DFT results

Crystal, Space group, Functional, Remark, Result
orthorhombic Cd2MgO3, "Cmc21, orthorhombic", DD-r2SCANH with spin-orbit coupling, -, excess of the least direct gap over the band gap by DD-r2SCANH 0.00 eV
cubic ZnBa, "Pm-3m, cubic", r2SCAN with the coupling to phonons, -, Sommerfeld coefficient γ in r2SCAN 5.28 mJ/(mol K²)
tetragonal InLaO, "P4/nmm, tetragonal", HSE06, -, energy of formation -2.2 eV per atom
Sc2W3O12, Pbcn, r2SCANh, without LO-TO splitting, top optical phonon 1049 cm⁻¹
orthorhombic Ta3Ti5Ba3LiO21 (110) surface, "Cmc21, orthorhombic", r²SCAN, -, surface energy 1.2 J/m²
TiFeNi6, P4/mmm, r2SCAN+DMFT at 600 K with a fixed double counting, sensitive to the assumed scattering, paramagnet's power factor at 600 K by DMFT 9.2 μW/(cm K²)
T2-Al2MgC2, "P-3m1, trigonal", r2SCAN+rVV10, -, lattice thermal conductivity in its best direction at 300 K by the Boltzmann equation in r2SCAN 22.70 W/(m K)
KMg5Ga3, Cmcm, r²SCAN, -, volume 25 Å³ per atom